Compound	Space group	Theory	Remark	Alloy formation enthalpy from the Pc parent compounds Zn2GeSiN4 and Zn2SnSiN4 [meV atom⁻¹]
Zn4SnGeSi2N8	No. 1	r2SCAN0	doubtful: it includes the strain energy of another functional's geometry	0.730